{"formula": "Cu₂NiSr", "sg": "R3̄m", "case": "(112̄0) surface plane, 4.1 Å thick", "xc": "TM", "density of states within about 0.2 eV of the Fermi level [states/eV per atom]": 0.615}
{"formula": "HfTaTi2Se8", "sg": "C2/m", "xc": "SOGGA", "remark": "doubtful: it includes the strain energy of another functional's geometry", "formation energy [eV per atom]": -1.07}
{"formula": "CoMo₂NiSi₂", "sg": "R3m", "xc": "DFT-r2SCAN", "density of states within about 0.2 eV of the Fermi level [states/eV per atom]": 0.937}
{"formula": "MgCdHg6S8", "sg": "P-42m", "case": "Te substituting for S (next to 1 Cd and 3 Hg), 1 in 16", "xc": "DFT-HSE06", "remark": "doubtful: it includes the strain energy of another functional's geometry", "substitution energy [eV]": 0.32}